Computed values

* hexagonal lanthanum sesquioxide, N–Al defect pair (N(O)–Al(La)), charge 0, spin 1/2, on the O site with 6 La at a mean 2.73 Å, about Cs symmetry, nucleus: La with 6 O at 2.38 to 2.75 Å and 1 N at 2.70 Å, 2.7 Å from the atom with the most spin, mean of 2 alike: r2SCAN on HSE06 geometries (remark: this charge is never the stable one; the isotropic part lacks core polarization) isotropic HFCC for lanthanum-139 -19.8 MHz, b(¹³⁹La) (A∥ = a_iso + 2b) 2.95 MHz